Computed values

orthorhombic Mg3HgF8 (space group Pmmm, No. 47); GGA-PBE; computed band gap 2.90 eV
tetragonal LuTaO4 (space group P-4m2, No. 115); PET-OMat-S (machine-learned potential) (remark: without LO-TO splitting); highest zone-center phonon 658 cm-1
orthorhombic AgCu4NiSn2 (space group Amm2, No. 38); GGA-PBEsol; volume 14.3 Å³/atom
trigonal Ge5Si3 (space group P3m1, No. 156); LDA (remark: without LO-TO splitting); highest zone-center phonon 409 cm-1
orthorhombic PbHg2Zn2S5 (space group Imm2, No. 44); r²SCAN; electron effective mass 0.48 m_e
hexagonal LiCaSn (space group P6_3/mmc, No. 194); revPBE+D3(BJ) (remark: doubtful: it includes the strain energy of another functional's geometry); formation energy -0.47 eV/atom
orthorhombic GaAl6PAs6 (space group Imm2, No. 44); PET-OMAD-S+D3(BJ) (machine-learned potential); lowest optical phonon at the zone centre (negative if imaginary) 50.72 cm⁻¹
orthorhombic BaSrZrTiO6 (space group Pmmm, No. 47), uniaxial strain ∥ [010]: -0.8%; GGA-PBE; longest distance from Sr to its first shell of neighbours 2.894 Å; mean transverse strain 0.198 %
NiCu3 (space group C2/m), +0.75% biaxial strain in the (001) plane; GGA-PBEsol; lattice constant a 8.349 Å; lattice constant b 2.525 Å; lattice constant c 4.294 Å; density 9.316 g/cm³; mean distance to the nearest neighbour 2.483 Å; shortest distance from Cu to its first shell of neighbours 2.476 Å
cubic Ga4C (space group P-43m, No. 215), at a pressure of 6 GPa; PET-OMAD-S (machine-learned potential); volume 14.5 Å³/atom
monoclinic TiSiC2 (space group Cm, No. 8), at the lattice parameters of HfSiC2; TPSS; computed band gap 0.92 eV
3C-SiC (space group F-43m, No. 216); GW (G0W0@PBE); computed band gap 2.13 eV [experimental value: band gap 2.3 eV (β, sphalerite, 298 K)]